Calculated properties

Within r2SCAN meta-GGA, Fr3CsCuBr3 (Amm2) (remark: doubtful) is found to have a hole effective mass (harmonic mean over directions) of 2.107 m_e.
Within optB88-vdW, SrZrF6 (Fm-3m) (remark: doubtful) is found to have a hole effective mass (harmonic mean over directions) of 6.060 m_e.
Cs2SnS2O8 (R-3m) was studied in TASK, where its hole effective mass (harmonic mean over directions) equals 2.032 m_e.
In3Al4P4As3 (R3m) was studied in GGA-PBEsol, where its hole effective mass (harmonic mean over directions) equals 0.238 m_e.
CaCu2SiSe4 (I-42m) was studied in optB88-vdW, where its hole effective mass (harmonic mean over directions) equals 0.710 m_e.
Within AM05, CdZn2STe2 (I-4m2) is found to have a hole effective mass (harmonic mean over directions) of 0.185 m_e.
Sr2As2O2TeSe2 (C2/m) was studied in GGA-PBEsol, where its hole effective mass (harmonic mean over directions) equals 0.248 m_e, its polycrystalline shear modulus in the Voigt-Reuss-Hill approximation equals 22.79 GPa, its Young's modulus (Voigt–Reuss–Hill average) equals 55.14 GPa, its maximum phonon frequency at Γ (simulation cell) equals 668.9 cm⁻¹, its Poisson's ratio (Voigt–Reuss–Hill average) equals 0.210 and its vL (polycrystal) equals 3.481 km/s.
Within GGA-PBEsol, Cs2Ag2SiC3 (Pmm2) (remark: doubtful) is found to have a hole effective mass (harmonic mean over directions) of 1.347 m_e.
Cd2ZnS2Te (I-4m2) was studied in r2SCAN meta-GGA, where its hole effective mass (harmonic mean over directions) equals 0.548 m_e.
Ag3TaS2Te2 (C2) was studied in GGA-PBEsol, where its hole effective mass (harmonic mean over directions) equals 0.650 m_e, its polycrystalline shear modulus in the Voigt-Reuss-Hill approximation equals 7.98 GPa, its Young's modulus (Voigt–Reuss–Hill average) equals 22.44 GPa, its Poisson's ratio (Voigt–Reuss–Hill average) equals 0.406 and its vL (polycrystal) equals 2.776 km/s.
CsKSb2O4 (C2) was studied in r2SCAN meta-GGA (remark: doubtful), where its hole effective mass (harmonic mean over directions) equals 2.792 m_e.
Within r2SCAN meta-GGA, RbInSnBr6 (P312) (remark: doubtful: two programs disagree under PBEsol) is found to have a hole effective mass (harmonic mean over directions) of 6.041 m_e.
Within MVS, Ba3PtO4 (I4/mmm) (remark: doubtful) is found to have a hole effective mass (harmonic mean over directions) of 2.677 m_e.
Within DFT-LDA, Ca4As2HI (R-3m) is found to have a hole effective mass (harmonic mean over directions) of 0.719 m_e.
Within SOGGA, CdMg2Zn2S2Te3 (Cm) (remark: doubtful) is found to have a hole effective mass (harmonic mean over directions) of 0.302 m_e.
CsHI2 (C2/c) was studied in DFT-LDA, where its hole effective mass (harmonic mean over directions) equals 0.717 m_e, its polycrystalline shear modulus in the Voigt-Reuss-Hill approximation equals 3.46 GPa, its Young's modulus (Voigt–Reuss–Hill average) equals 9.34 GPa, its Poisson's ratio (Voigt–Reuss–Hill average) equals 0.351 and its vL (polycrystal) equals 1.958 km/s.